Al2AsIn2N3 in Pmm2, orthorhombic / HSE06 (remark: without LO-TO splitting) / ω_max(Γ) 617 cm-1
Hf3PbO8 in Immm, -3% biaxial strain in the (001) plane / r²SCAN (remark: without LO-TO splitting) / ω_max(Γ) 840 cm-1
InO12Sc6Y in R-3, rhombohedral / HSEsol (remark: without LO-TO splitting) / ω_max(Γ) 682 cm-1
S3Sn2 in R-3m, rhombohedral / LDA (remark: without LO-TO splitting) / ω_max(Γ) 294 cm-1
BaLi2Te2 in I4/mmm / PET-OMat-S+D3(BJ) (machine-learned potential) (remark: without LO-TO splitting) / ω_max(Γ) 360 cm-1
ZnLuNO in Pmma / SevenNet-l3i5 (machine-learned potential) (remark: without LO-TO splitting) / ω_max(Γ) 510 cm-1
Bi2Se7Sr2 in Imma, orthorhombic / PBEsol (remark: without LO-TO splitting) / ω_max(Γ) 188 cm-1
Hg3Se4Zn in R3m, rhombohedral / PET-OMat-S (machine-learned potential) (remark: without LO-TO splitting) / ω_max(Γ) 199 cm-1
Al3N4Sc in P3m1, trigonal, +0.5% biaxial strain parallel to (0001) / r²SCAN (remark: without LO-TO splitting) / ω_max(Γ) 821 cm-1
Al3GaInN5 in R3m, rhombohedral / r²SCAN (remark: without LO-TO splitting) / ω_max(Γ) 852 cm-1
Sr2ZnO2ClBr in I4mm / GAM (remark: without LO-TO splitting) / ω_max(Γ) 474 cm-1
B5N2P2As in I-4m2, -2% uniaxial strain along [001] / PBEsol (remark: without LO-TO splitting) / ω_max(Γ) 925 cm-1